Calculated properties

Calculations on AgNa2KO2 (Pnnm) with r2SCAN yield an E_f of -1.12 eV atom⁻¹.